{"formula": "isolated Sn adatom on clean Ta-terminated θ-TaN(0001)", "xc": "rev-vdW-DF2", "remark": "the same calculation in r2SCAN+rVV10 missed its lab check on barriers", "lowest hopping diffusion barrier [eV]": 0.180}
{"formula": "a single Cu adatom on Co(0001) with Pt in a quarter of its top layer", "xc": "r²SCAN+rVV10", "remark": "not checked against measurements; the added element's arrangement is assumed", "lowest hopping diffusion barrier [eV]": 0.203}
{"formula": "Nb adatom on bare TiN(100)", "xc": "rev-vdW-DF2", "remark": "the same calculation in r2SCAN+rVV10 missed its lab check on barriers; the program warned about an electronic state", "lowest hopping diffusion barrier [eV]": 0.279}
{"formula": "H adatom on Ir(111)", "xc": "r²SCAN+rVV10", "remark": "this method missed its lab check on barriers; a lower route may have been missed", "lowest hopping diffusion barrier [eV]": 0.175}
{"formula": "single Ru adatom on a pseudomorphic Ir monolayer on Ru(0001)", "xc": "RPBE", "remark": "not checked against measurements; functionals disagree on its spin; the added element's arrangement is assumed", "lowest hopping diffusion barrier [eV]": 0.289}
{"formula": "a single Cu adatom on bare CoSi2(111), ending in a Si-Co-Si trilayer", "xc": "r²SCAN+rVV10", "remark": "this method missed its lab check on barriers", "lowest hopping diffusion barrier [eV]": 1.174}
{"formula": "single adatom of Ru on the W(110) substrate capped with one pseudomorphic Ta layer", "xc": "PBEsol", "remark": "not checked against measurements; the added element's arrangement is assumed", "lowest hopping diffusion barrier [eV]": 0.742}
{"formula": "lone Mo adatom on an Ge-doped Mo(110) surface (1/4 of top-layer sites substituted)", "xc": "RPBE", "remark": "not checked against measurements; the added element's arrangement is assumed", "lowest hopping diffusion barrier [eV]": 0.849, "exchange diffusion barrier with a surface atom [eV]": 0.530}
{"formula": "single Ru adatom on a monolayer of Ru adopting the in-plane lattice of Rh(111)", "xc": "r²SCAN+rVV10", "remark": "not checked against measurements; the program warned about an electronic state; functionals disagree on its spin; the slab's magnetism may be an artefact; the added element's arrangement is assumed", "lowest hopping diffusion barrier [eV]": 0.414}
{"formula": "one Mo adatom on the Cu(100) surface biaxially compressed by 3%", "xc": "PBEsol", "remark": "not checked against measurements", "lowest hopping diffusion barrier [eV]": 0.504}
{"formula": "one Rh adatom on Si(111):H (one H on each surface Si)", "xc": "r²SCAN+rVV10", "remark": "this method missed its lab check on barriers; it lies within the top layers, so is no ordinary adatom; may depend on the cell and k-mesh", "lowest hopping diffusion barrier [eV]": 1.187}
{"formula": "a single Rh adatom on diamond(111), with one H on each top C atom", "xc": "HSE06//r²SCAN+rVV10", "remark": "the same calculation in r2SCAN+rVV10 missed its lab check on barriers; it has partly or wholly broken a bond of the surface", "lowest hopping diffusion barrier [eV]": 1.095}